[HSE06] Cu2MgSiS2Se2 (space group C2): E_f = -0.76 eV per atom
[LDA] MgGeF6 (space group P-31c) (remark: doubtful: it includes the strain energy of another functional's geometry): E_f = -3.13 eV per atom
[r²SCAN] MgSc5Mn3Ni3 (space group Imm2): E_f = -0.18 eV per atom
[N12] CuSr8N4 (space group R-3m): E_f = -0.24 eV per atom
[HSE06] Cu2BaGeS4 (space group I-42m): E_f = -0.92 eV per atom
[r2SCAN-L] SnCdCu2S2Se2 (space group P1), 50% unlike-species pairs, P1 ordering (remark: doubtful: it includes the strain energy of another functional's geometry): E_f = -0.45 eV per atom
[HSE06] CdTa2O6 (space group P42/mnm): E_f = -2.59 eV per atom
[PET-OMAD-S (machine-learned potential)] Ge2SiC2 (space group C2/m): E_f = 0.59 eV per atom
[HSE06] Ga2O6BrCl (space group R3m): E_f = -0.01 eV per atom
[GGA-PBEsol] CuLaS3 (space group R-3c): E_f = -1.14 eV per atom
[PET-OMat-S (machine-learned potential)] AlNi6S2 (space group I4mm): E_f = -0.39 eV per atom
[MACE-MPA-0+D3(BJ) (machine-learned potential)] D019 AlTi3: E_f = -0.30 eV per atom; vs experimental value: formation enthalpy -23.5 kcal/mol, or -0.255 eV/atom (298 K)
[AM05] VMgO3 (space group Cmcm) (remark: doubtful: it includes the strain energy of another functional's geometry): E_f = -2.53 eV per atom
[PET-OMAD-S (machine-learned potential)] Ir7Pb (space group Fm-3m): E_f = 0.26 eV per atom
[LDA] Tl4Na4As3P (space group P1) (remark: doubtful: it includes the strain energy of another functional's geometry): E_f = -0.14 eV per atom
[r²SCAN] Ca2MgGeN (space group P4/mmm): E_f = -0.78 eV per atom
[r²SCAN] Au2RbAs (space group Cmcm): E_f = -0.42 eV per atom
[BEEF-vdW] Co2La2CSi2 (space group C2/m) (remark: doubtful: it includes the strain energy of another functional's geometry): E_f = -0.57 eV per atom
[r2SCAN+D3(BJ)] AlHg2LiSe4 (space group I-4): E_f = -0.76 eV per atom
[r2SCAN+D3(BJ)] EuRuAs (space group P4/nmm): E_f = -0.85 eV per atom
[BEEF-vdW] CuIr6Ti5 (space group Immm) (remark: doubtful: it includes the strain energy of another functional's geometry): E_f = -0.75 eV per atom
[r2SCAN+D3(BJ)+SOC] ZnRbP (space group P-6m2): E_f = -0.55 eV per atom
[LDA] TiTaGe2Si2 (space group F222): E_f = -0.49 eV per atom
[MACE-MPA-0 (machine-learned potential)] AlTiTaO6 (space group P42nm): E_f = -3.11 eV per atom